When a 2D form of NbSe₂ (niobium diselenide) (-1% uniaxial strain along a shortest lattice vector) is calculated with DFT (PBE), the workfunction is 5.52 eV. When TiCrAlC in P3̄m1, #164 (+2% biaxial strain in the (0001) plane, other dimensions held) is calculated with WC, the N(E) within ~0.2 eV of EF is 0.472 states/eV per atom, the E(ε) − E(0) is 12.11 meV/atom and the average in-plane normal stress (+ tensile, − compressive) is 7.515 GPa. We ran PBE+D3(BJ) on SnO (tin monoxide) in Pmn2₁, #31 (+1.5% shear strain between [001] and [100]) and found that its E(ε) − E(0) is 0.314 meV/atom and its shearing stress (τ) is 0.357 GPa. We ran DFT-LDA on cubic antiperovskite Na₃OCl (-2% biaxial strain in the (111) plane) and found that its electron effective mass is 0.36 m_e.